Calculated properties

## ordered Cs0.2Rb0.8I (space group Immm)
HSE06 hybrid DFT results
a: 9.220 Å
b-axis lattice constant: 26.61 Å
unit cell dimension c: 5.311 Å

## nickel chloride (space group P21/c)
r2SCAN+rVV10 results
a: 5.302 Å
b-axis lattice constant: 3.851 Å
unit cell dimension c: 5.947 Å
crystallographic density Dx: 3.592 g cm⁻³
avg. NN distance rNN: 2.186 Å
mean nearest-neighbour (NN) distance of chlorine for a coordination number of 2: 2.188 Å
experimental value: NiCl2 (R-3m): density = 3.55 g/cm³

## MgRh3In2 (space group P4/mmm), Cd substitutional on In, sublattice concentration 1/8
r2SCAN meta-GGA results
a: 3.179 Å
unit cell dimension c: 9.445 Å
average distance from the dopant site to its 14 nearest neighbors: 2.947 Å
ΔV/V (per-atom volumes): -0.116 %

## aluminum nitride, Mn substitutional on Al, sublattice concentration 1/36
HSE06 hybrid DFT results
a: 3.114 Å
unit cell dimension c: 4.960 Å
average distance from the dopant site to its 4 nearest neighbors: 1.962 Å
ΔV/V (per-atom volumes): 0.377 %

## CaRh2GaGe (space group I4mm)
r2SCAN meta-GGA results
a: 4.194 Å
unit cell dimension c: 10.23 Å

## nickel germanate (space group I41/amd), Bi substitutional on Ge, sublattice concentration 1/4
r2SCAN meta-GGA results
a: 5.904 Å
unit cell dimension c: 8.411 Å
average distance from the dopant site to its 4 nearest neighbors: 2.112 Å
ΔV/V (per-atom volumes): 5.325 %

## HfZr2Se6 (space group P-31m)
r2SCAN+D3(BJ) results
a: 6.533 Å
unit cell dimension c: 6.181 Å

## In2Ga3AlN6 (space group R3)
r2SCAN meta-GGA results
a: 5.707 Å
unit cell dimension c: 16.01 Å

## ordered Cs0.6Li0.4Br (space group Cm), I substitutional on Br (3-fold site), sublattice concentration 1/15
r2SCAN meta-GGA results
a: 7.615 Å
b-axis lattice constant: 25.41 Å
unit cell dimension c: 4.430 Å
average distance from the dopant site to its 3 nearest neighbors: 2.776 Å
ΔV/V (per-atom volumes): 1.624 %

## magnesium silicide (space group Fm-3m), Nb substitutional on Mg, Nb doping level: 3.85%
r2SCAN meta-GGA results
a: 6.323 Å
average distance from the dopant site to its 4 nearest neighbors: 2.651 Å
ΔV/V (per-atom volumes): -0.692 %

## Ag4TeO4S (space group P213), I substituting for S, 1 in 4
r2SCAN meta-GGA results
a: 8.791 Å
average distance from the dopant site to its 4 nearest neighbors: 1.889 Å
ΔV/V (per-atom volumes): 1.675 %

## AuCu7Sn8 (space group P2/m), As substituting for Sn (site 3 of 3), 1 in 16
r2SCAN meta-GGA results
a: 5.085 Å
b-axis lattice constant: 8.297 Å
unit cell dimension c: 7.202 Å
average distance from the dopant site to its 6 nearest neighbors: 2.617 Å
ΔV/V (per-atom volumes): -0.838 %

## HfCoAl2 (space group Cmcm)
r2SCAN meta-GGA results
a: 3.965 Å
b-axis lattice constant: 9.322 Å
unit cell dimension c: 6.602 Å
crystallographic density Dx: 7.931 g cm⁻³
avg. NN distance rNN: 2.450 Å
separation of the closest pair of atoms: 2.405 Å

## Pd2NiAu (space group P4/mmm), Li substitutional on Au, sublattice concentration 1/8
DFT (PBEsol) results
a: 2.760 Å
unit cell dimension c: 7.383 Å
average distance from the dopant site to its 12 nearest neighbors: 2.775 Å
ΔV/V (per-atom volumes): -0.908 %

## Ti6C2N (space group P42/mnm)
r2SCAN meta-GGA results
a: 4.987 Å
unit cell dimension c: 9.286 Å
crystallographic density Dx: 4.677 g cm⁻³
avg. NN distance rNN: 2.090 Å
mean nearest-neighbour (NN) distance of carbon for a coordination number of 6: 2.111 Å

## BaVO2H (space group Pmmm)
DFT (PBEsol) results
a: 3.914 Å
b-axis lattice constant: 3.924 Å
unit cell dimension c: 3.928 Å

## La2Ir3CoSi4 (space group P-4m2), Ba substitutional on La, sublattice concentration 1/6
r2SCAN meta-GGA results
a: 4.093 Å
unit cell dimension c: 10.52 Å
average distance from the dopant site to its 16 nearest neighbors: 3.323 Å
ΔV/V (per-atom volumes): 1.843 %

## RhNiCu2 (space group R-3m)
DFT (PBEsol) results
a: 2.571 Å
unit cell dimension c: 24.74 Å

## BaCa (space group R-3m), Sr substituting for Ca, 1 in 16
r2SCAN meta-GGA results
a: 4.197 Å
unit cell dimension c: 20.99 Å
average distance from the dopant site to its 12 nearest neighbors: 4.280 Å
ΔV/V (per-atom volumes): 0.966 %

## hexagonal InGaO3, Sc substitutional on Ga, sublattice concentration 1/6
r2SCAN meta-GGA results
a: 3.337 Å
unit cell dimension c: 12.14 Å
average distance from the dopant site to its 5 nearest neighbors: 2.036 Å
ΔV/V (per-atom volumes): 1.813 %

## MoWB4 (space group Cm)
r2SCAN meta-GGA results
a: 5.223 Å
b-axis lattice constant: 3.013 Å
unit cell dimension c: 7.189 Å
crystallographic density Dx: 9.775 g cm⁻³
avg. NN distance rNN: 1.936 Å
mean nearest-neighbour (NN) distance of tungsten for a coordination number of 10: 2.341 Å

## β-As2Te3 (space group R-3m), In substituting for Te (3-fold site), 1 in 21
r2SCAN+D3(BJ) results
a: 4.063 Å
unit cell dimension c: 29.27 Å
average distance from the dopant site to its 3 nearest neighbors: 2.827 Å
ΔV/V (per-atom volumes): -0.810 %

## Y5ZrN6 (space group C2/m), C substitutional on N (site 1 of 2), sublattice concentration 1/18
r2SCAN meta-GGA results
a: 5.933 Å
b-axis lattice constant: 10.27 Å
unit cell dimension c: 5.931 Å
average distance from the dopant site to its 6 nearest neighbors: 2.422 Å
ΔV/V (per-atom volumes): 0.793 %

## MnFe3N4 (space group I-42m), Co substitutional on Mn, sublattice concentration 1/4
r2SCAN meta-GGA results
a: 4.205 Å
unit cell dimension c: 8.396 Å
average distance from the dopant site to its 4 nearest neighbors: 1.852 Å
ΔV/V (per-atom volumes): -0.102 %